First-principles data

We ran DFT (PBE) on monoclinic HfZr<sub>2</sub>O<sub>6</sub> in C2, #5 and found that its theoretical E<sub>g</sub>^dir is 4.657 eV.